| Formula | Space group | System | Theory | Electron affinity [eV] |
|---|---|---|---|---|
| rhombohedral chromium trichloride | R3̄ | 2D sheet, layer number N = 1 | optB88-vdW | 5.0 |